1. Fm-3m NdTe(100) on Pm-3m ScPd3(100): r²SCAN+rVV10 interface separation energy 2.35 J/m^2, minimum atom–atom distance between film and substrate 2.58 angstrom, work function of NdTe minus that of ScPd$_{3}$ -1.47 eV